harmonic transition-state theory on RPBE//rev-vdW-DF2 run on the reaction HCOOH* → HCO* + OH* on Rh(111) precovered with 1.9 (EtCp) per nm², 1.57 nm² cell (remark: the reactant is unbound in this method, so this means little) finished: log10 of the forward rate constant in s⁻¹ (200 °C) = 9.5, log10 of the forward rate constant in s⁻¹ (300 °C) = 10.0, log10 of the forward rate constant in s⁻¹ (400 °C) = 10.4
harmonic transition-state theory on RPBE//rev-vdW-DF2 run on elementary step CHCHCHCC* + * → CCHCHCC* + H* on Ir(100) finished: log10 of the forward rate constant in s⁻¹ (200 °C) = 4.5, log10 of the forward rate constant in s⁻¹ (300 °C) = 6.2, log10 of the forward rate constant in s⁻¹ (400 °C) = 7.4, log10 of the backward rate constant in s⁻¹ (300 °C, per site at unit coverages) = 7.2